Computed values

[r²SCAN, for the best-conducting or the mean polarisation] Ca2Hf2ON3 (R-3m): energy of the first plasmon for the polarisation of highest conductivity or averaged over polarisations = 1.80 eV
[DFT-r2SCAN] TaPdPt2(001) surface (I4/mmm): vacuum work function = 4.60 eV
[DFT-r2SCAN] Pd3SnO8 (P2): magnetic moment = 0.00 Bohr magnetons per atom
[DFT-r2SCAN] RbBa4Zr4N8F (P4/nmm): compression modulus = 88 GPa
[DFT-r2SCAN] perovskite NaSbO3(001) surface (Pnma): ionization potential = 7.02 eV
[phonons at Γ and the response to a field (r²SCAN)] Ba3AlN3 (P21/c), temperature: 900, bands: hse06, carriers: electrons, doping: 19: ε_s (AMSET input) = 24.1, effective energy of the polar optical phonons = 45 meV
[DFT-r2SCAN] ZnSnO2 (P21/c), (100) surface: surface energy = 0.06 J/m²
[r²SCAN+rVV10] MgZn2As2 (P-3m1): volume per atom = 18.8 Å3/atom
[DFT-r2SCAN] Mn4FeGe3N8 (P-4): volume per atom = 11.6 Å3/atom
[DFT-r2SCAN] Y5Zn2Bi (I4/mcm): D_calc = 6.06 g/cc, formation energy ΔE_cp relative to the most competing phases = -11 meV per atom, atomisation energy per atom = 3.74 eV per atom, DOS(E_F) = 0.63 per eV per atom
[Boltzmann equation in r²SCAN+rVV10] CsAgIn2Te4 (C2/c): r2SCAN BTE coherent share of κ_lat at 300 K = 43.68 %, κ_L anisotropy (max/min) at 300 K from the r²SCAN phonon BTE = 1.74, 300 K lattice thermal conductivity (LTC) in the lowest-κ direction from r2SCAN Boltzmann transport calculations = 0.24 W m⁻¹ K⁻¹, mean phonon Γ/ω at 300 K (r2SCAN BTE) = 4.00 %, direction-averaged lattice thermal conductivity κ_L at 300 K from dispersion-corrected r2SCAN = 0.35 W m⁻¹ K⁻¹
[DFT-r2SCAN] beta-V2O5: clamped-ion dielectric permittivity ε(∞) = 6.11; vs expt.: V2O5 (Pmmn): electronic permittivity = 4
[DFT-r2SCAN] K2GeTe4 (Pnma), (100) surface: surface energy = 0.19 J/m²
[r²SCAN+rVV10] PbSnS2 (Pmc21): electron density-of-states effective mass = 0.40 m₀, valence-band DOS effective mass = 0.66 m₀, minimum CB to CB+1 separation ΔE_min around the CBM = 0.69 eV, m*_e along the lightest axis = 0.19 m₀, heaviest principal electron mass = 0.43 m₀, abs(E_c↑ − E_c↓) = 0.00 eV
[DFT-HSE06] BaNiO3 (P63cm), temperature: 300: isotropic average of κ_l at 300 K in the absence of isotopic disorder (HSE06 Boltzmann transport calculation) = 15.84 W m⁻¹ K⁻¹, four-phonon scattering rate normalized to the total rate for heat-carrying phonons at 300 K (BTE at the HSE06 level) = 8.4 %, thermal-conductivity-weighted median phonon mean free path at 300 K from HSE06 BTE calculations = 17.2 nm
[DFT-r2SCAN] MnGeN2 (I-42d), (101) surface: surface energy = 2.24 J/m²
[DFT-r2SCAN] Sc2Fe (P-1): D_calc = 4.07 g/cc, formation energy ΔE_cp relative to the most competing phases = 108 meV per atom, atomisation energy per atom = 4.21 eV per atom, DOS(E_F) = 0.64 per eV per atom
[DFT-r2SCAN] TiSnO4 (I-4m2), (102) surface: surface energy = 1.21 J/m²
[DFT-r2SCAN] Hf2ON2 (P-3c1): compression modulus = 221 GPa
[DFT-r2SCAN] Mg5Al6O14 (P2/m), temperature: 300: phonon thermal conductivity along the c axis at 300 K from r2SCAN Boltzmann transport calculations = 9.42 W m⁻¹ K⁻¹
[a calculation of the electrons' pair interaction (RPA screening on LDA's bands, with Morel-Anderson retardation)] Pd3BH (R3c): renormalized Coulomb parameter μ* at a phonon frequency of 25 meV = 0.07
[r²SCAN+D4] ZrO(SeO3) (P21/m): compression modulus = 98 GPa
[DFT-r2SCAN] Sc2TiN2 (P-3m1): room-temperature resistivity = 26.1 μΩ cm
[DFT-r2SCAN] Sc3C4 (P4/mcc) (remark: the magnetic order is undecided): largest site-resolved magnetic moment = 0.06 μ_B, μ_0M = 0.02 T, absolute DOS spin polarization at E_F = 12 %
[DFT-HSE06] Si3O2F6 (C2/c): computed E_g = 2.59 eV
[r²SCAN+U] CaV2O4 (P-1): compression modulus = 122 GPa
[DFT-r2SCAN] Nb2CN (R-3m): G = 175 GPa, elastic modulus = 440 GPa
[DFT-r2SCAN] FeRu3Si4 (R-3m): room-temperature resistivity = 5.3 μΩ cm
[G₀W₀@r²SCAN, with spin-orbit coupling where it matters, at 300 K] 2H-WTe2: electron DOS effective mass (G0W0) = 1.72 m₀
[perturbation theory (r²SCAN)] CdZn2O3 (Cc): ε_∞ (AMSET input) = 5.6
[DFT-r2SCAN] NpMn2 (Fd-3m): ΔH_f = -0.02 eV per atom
[r²SCAN+rVV10, at 0 K, by one route] RbLi2I2Br (P-4m2): spontaneous polarisation = 0 μC/cm²